{"formula": "P4Se3", "sg": "R3m", "xc": "r2SCAN+rVV10", "density ρ [g/cc]": 3.25, "E_compound − E_competing phases [meV atom⁻¹]": 26, "atomisation energy per atom [eV/atom]": 3.23}
{"formula": "Sc8O7N", "sg": "R-3m, #166", "xc": "r2SCAN meta-GGA", "density ρ [g/cc]": 4.57, "E_compound − E_competing phases [meV atom⁻¹]": 74, "atomisation energy per atom [eV/atom]": 6.59, "electronic density of states at the Fermi level N(EF) [per eV per atom]": 0.38}
{"formula": "Sr2Rh4B3", "sg": "C2", "xc": "r2SCAN meta-GGA", "mean atomic volume [Å³/atom]": 16.2}
{"formula": "La2GaAlO6", "sg": "R-3, #148", "xc": "r2SCAN meta-GGA", "density ρ [g/cc]": 6.89, "E_compound − E_competing phases [meV atom⁻¹]": 4, "atomisation energy per atom [eV/atom]": 6.42}